Formula & Space group & Case & Functional & Remark & Result \\
\hline
B4NP3 & Pmm2 & neutral Li interstitial, 32-atom cell & PBE & doubtful & net spin magnetic moment per cell 0.179 μ_B; largest local spin magnetic moment μ$_{spin}$ 0.005 μ_B \\
TiSiC$_{2}$ & #160 & N substitutional on C (next to 1 Si and 3 Ti), 1-in-14 replacement & PBEsol & doubtful: the moment doesn't fit the electron count, so bands are partly filled on this k-mesh & net spin magnetic moment per cell 0.692 μ_B; largest local spin magnetic moment μ$_{spin}$ 0.066 μ_B \\
HfSeS & Cm & Sb substituting for Se (site 1 of 2), 11.1% Sb & PBE0 & doubtful & net spin magnetic moment per cell 0.250 μ_B; largest local spin magnetic moment μ$_{spin}$ 0.067 μ_B \\
Al$_{3}$Ta$_{3}$N$_{8}$ & #6 & neutral N vacancy (site 8 of 8), 42-site supercell & vdW-DF & - & net spin magnetic moment per cell 0.957 μ_B; largest local spin magnetic moment μ$_{spin}$ 0.196 μ_B \\
LaBiGa$_{2}$O$_{6}$ & #146 & neutral Ga vacancy (site 2 of 2), 30-site supercell & PBE & doubtful & net spin magnetic moment per cell 0.250 μ_B; largest local spin magnetic moment μ$_{spin}$ 0.050 μ_B \\
InAlSb2 & P3m1 & neutral Sb vacancy (next to 1 Al and 3 In), 36-atom cell & PBEsol & doubtful & net spin magnetic moment per cell 0.125 μ_B; largest local spin magnetic moment μ$_{spin}$ 0.007 μ_B \\
Zn$_{2}$STe & #115 & neutral Zn vacancy, 32-site supercell & PBE & doubtful & net spin magnetic moment per cell 0.165 μ_B; largest local spin magnetic moment μ$_{spin}$ 0.033 μ_B \\
B$_{2}$S$_{2}$Te & #109 & Sn substitutional on B, 1-in-12 replacement & PBE+D3(BJ) & doubtful: the moment doesn't fit the electron count, so bands are partly filled on this k-mesh & net spin magnetic moment per cell 0.853 μ_B; largest local spin magnetic moment μ$_{spin}$ 0.111 μ_B \\
YLuTa$_{2}$O$_{8}$ & #3 & neutral native Lu interstitial, 24-site supercell & PBE & - & net spin magnetic moment per cell 1 μ_B; largest local spin magnetic moment μ$_{spin}$ 0.270 μ_B \\
WO3 & Pm-3m & N substituting for O, 1 in 24 & LAK & - & net spin magnetic moment per cell 1 μ_B; largest local spin magnetic moment μ$_{spin}$ 0.568 μ_B \\
Sc2GaAlO6 & R3 & neutral Al vacancy, 40-atom cell & PBEsol & doubtful & net spin magnetic moment per cell 3 μ_B; largest local spin magnetic moment μ$_{spin}$ 0.331 μ_B \\
Na$_{2}$NiTiO$_{4}$ & #10 & neutral antisite Ni on the Na sublattice (site 2 of 2), 32-site supercell & vdW-DF-C09 & - & net spin magnetic moment per cell 9 μ_B \\
BST50 & #99 & neutral O vacancy (site 4 of 4), 30-site supercell & PBE & doubtful: the moment doesn't fit the electron count, so bands are partly filled on this k-mesh & net spin magnetic moment per cell 1.019 μ_B; largest local spin magnetic moment μ$_{spin}$ 0.091 μ_B \\
Ba$_{2}$ZrSnO$_{6}$ & #225 & Sb substitutional on Sn, 1-in-4 replacement & PBE & doubtful & net spin magnetic moment per cell 0.406 μ_B; largest local spin magnetic moment μ$_{spin}$ 0.112 μ_B \\
Mg$_{2}$SnSiN$_{4}$ & #82 & Al substitutional on Sn, 1-in-4 replacement & PBE & - & net spin magnetic moment per cell 0.935 μ_B; largest local spin magnetic moment μ$_{spin}$ 0.058 μ_B \\
Ge$_{5}$SiN$_{8}$ & #82 & Ga substitutional on Ge (site 1 of 2), 1-in-10 replacement & PBEsol & doubtful & net spin magnetic moment per cell 0.188 μ_B; largest local spin magnetic moment μ$_{spin}$ 0.051 μ_B \\